First-principles data

| Formula | Space group | Case | Theory | Remark | Result |
|---|---|---|---|---|---|
| Si2N2O (disilicon dinitride oxide) | - | struck Si lattice atom, sinoite structure with axes ordered c < b < a, struck atom with 3 N and 1 O neighbours, 200-atom supercell at 0 K, kicked along [-0.25 0.69 1], 46° from pointing at a bonded neighbour, on a path that misses the O atom 3.3 Å ahead by 0.5 Å, one trajectory after a 46.9 eV recoil | RPBE on r2SCAN geometries | not checked against measurements | E_stored (relaxed defect configuration) 7.54 eV |
| GaN (gallium(III) nitride) | P6_3mc, no. 186 | struck N lattice atom, wurtzite, PKA bonded to 4 Ga, 192-atom supercell at 0 K, recoil direction [0.45 -1 0.55 0.56], 32° from the direction to a bonded neighbor, impact parameter 1.0 Å with the Ga atom 1.6 Å ahead | r2SCAN molecular dynamics | not checked against measurements | total formation energy of the relaxed defects left by a recoil of 15.7 eV 7.48 eV; total formation energy of the relaxed defects left by a recoil of 17.2 eV 7.47 eV |
| WS2 | - | recoiling S atom, 2H polytype, bonded to 3 W, 150-atom cell at 0 K, at r2SCAN+rVV10's lattice, kicked along [-1 0.04 0.96 0.42], 4° from pointing at a bonded neighbour, on a line that passes 0.2 Å from the W atom 2.4 Å ahead | r2SCAN molecular dynamics | not checked against measurements | total formation energy of the relaxed defects left by a recoil of 17.2 eV 6.59 eV |
| MoS2 (molybdenum(IV) sulfide) | - | struck Mo lattice atom, 2H polytype, 6-fold S-coordinated, 150-atom supercell at 0 K, r2SCAN+rVV10 lattice constants, recoil along [0.69 0.31 -1 -0.51], 31° from the nearest bond direction, impact parameter 1.2 Å to the S atom 2.1 Å ahead | r2SCAN molecular dynamics | not checked against measurements | total formation energy of the relaxed defects left by a recoil of 22.6 eV 8.80 eV; total formation energy of the relaxed defects left by a recoil of 24.8 eV 8.78 eV |
| GaSb (gallium(III) antimonide) | F-43m, no. 216 | struck Sb lattice atom, one 13.1 eV recoil event along [0.75 0.4 1] in a 144-atom cell at 0 K, 4-fold coordinated by Ga, launched 54° from the vector to a bonded neighbour, initial line of flight passing 1.4 Å from the Sb atom 4.1 Å ahead | HSE06 on r2SCAN geometries | not checked against measurements | E_stored (relaxed defect configuration) 1.55 eV |
| WSe2 (tungsten(IV) selenide) | - | struck W lattice atom, 2H polytype, 6-fold Se-coordinated, 150-atom supercell at 0 K, r2SCAN+rVV10 lattice constants, recoil along [1 -0.71 -0.29 -0.73], 24° from the nearest bond direction, impact parameter 1.0 Å to the Se atom 2.3 Å ahead | r2SCAN molecular dynamics | not checked against measurements | total formation energy of the relaxed defects left by a recoil of 27.1 eV 8.57 eV; total formation energy of the relaxed defects left by a recoil of 29.7 eV 8.58 eV; total formation energy of the relaxed defects left by a recoil of 32.6 eV 15.26 eV; total formation energy of the relaxed defects left by a recoil of 35.7 eV 14.26 eV |
| AlAs (aluminium arsenide) | F-43m, no. 216 | struck As lattice atom, one 17.2 eV recoil event along [0.75 0.4 1] in a 144-atom cell at 0 K, 4-fold coordinated by Al, launched 54° from the vector to a bonded neighbour, initial line of flight passing 1.4 Å from the As atom 3.8 Å ahead | DFT-r2SCAN | not checked against measurements | E_stored (relaxed defect configuration) 7.93 eV |
| HfO2 | - | recoiling O atom, monoclinic baddeleyite structure, axes a < b < c, β = 99°, bonded to 4 Hf, 192-atom cell at 0 K, kicked about 3° off the line of one of its bonds, away from that neighbour, 43° from pointing at a bonded neighbour, 129° from the c axis, on a line that passes 0.9 Å from the O atom 3.7 Å ahead, one trajectory after a recoil of 35.7 eV | HSE06 on r2SCAN geometries | not checked against measurements | E_stored (relaxed defect configuration) 5.58 eV |